Calculated properties

InBN2 in R-3m by DFT-PBE -> hole mass (harmonic mean over directions) 0.482 m_e
Na2TaNbO6 in R-3 by PW91 (remark: doubtful) -> hole mass (harmonic mean over directions) 3.784 m_e
defect chalcopyrite CdGa2Se4 in I-4 by DFT-PBE -> hole mass (harmonic mean over directions) 0.318 m_e
Li2Cu2NCl in Immm, +1% biaxial strain in the (010) plane by DFT-PBE (remark: doubtful) -> hole mass (harmonic mean over directions) 1.454 m_e